According to r2SCAN+rVV10, the band of the Al-O stretch of OH bonded to Al (one mode per cell) at the reacting site after the step Al-O-H* + HfCl4 → Al-O-HfCl3* + HCl (earlier: AlMe3 monomer binds at O-H and loses Me as CH4, then H2O replaces the grafted group's Me with OH, releasing CH4 (twice)) on Q³ α-cristobalite SiO2(101) surface (4.9 SiOH nm⁻²) (1.6 nm² cell) (remark: the product may have lower forms) has a mean length of the stretching bonds of 1.719 Å and a Cartesian force constant between the bond's two atoms (along the bond) of 20.8 eV/Å². According to PBEsol, the band of the antisymmetric N-H stretch of hydrogen-bonded NH2 bonded to Si (one mode per cell) at the reacting site after the step N-H* + N-Hf(NH2)3* → (N)2Hf(NH2)2* + NH3 (earlier: HfCl4 binds at N-H and loses Cl as HCl, then NH3 replaces the grafted group's Cl with NH2, releasing HCl (three times)) on β-Si3N4(0001) covered with NH2 (6.0 nm⁻²) and NH (6.0 nm⁻²) (1.5 nm² cell) (remark: the product may have lower forms) has a mean length of the stretching bonds of 1.030 Å.